DFT results

[ωB97X-D3(BJ)] gaseous Se(vinyl)⁺, singlet, rearranged, cation of: vinylselenium (remark: a ground state's spin is unsure): distance between the closest pair of selenium and carbon atoms = 1.734 Å